{"formula": "SnS-type monolayer of PbSnSe2 (Sn and Se above, Pb and Se below)", "case": "uniform polarization reversal at fixed lattice, s is the path length over all atoms", "xc": "r²SCAN+rVV10", "remark": "not checked against measurements", "cation off-centring along the armchair axis at path coordinate s = 0.52 Å [Å]": -0.16, "cation off-centring along the armchair axis at path coordinate s = 0.58 Å [Å]": -0.20, "cation off-centring along the armchair axis at path coordinate s = 0.63 Å [Å]": -0.22}